Simulation summary

[DFT-LDA] 1T-HfTe₂ (space group P-3m1, no. 164), biaxial ε_∥ = -3.6%, (0001) plane: atomic volume = 26.0 Å^3/atom